First-principles data

When a Zn atom (bonded to 4 O; 3.62 Å from the defect) at interstitial H (charge -1; as a hydroxyl; nearest metals Zn at 2.5 Å, Ga at 2.6 Å, Ga at 2.6 Å, Zn at 2.7 Å and In at 3.0 Å) in amorphous-phase InGaZnO₄ is calculated with DFT-r2SCAN (remark: not checked against measurements; a learned potential made the glass; it may ionize in a larger cell; metals trap two of the electrons, and in HSE06 such forms are almost never as stable as charge +1; includes a lasting rearrangement of the glass; without the cell's charged background, about 0.2 eV higher per unit of positive charge; with the core hole its sign may differ), the initial-state Zn 1s core-level shift (CLS) from the mean Zn binding energy in the defect-free film is -0.41 eV and the initial-state ΔBE(Zn 1s) vs. the same atom without the defect is -0.12 eV.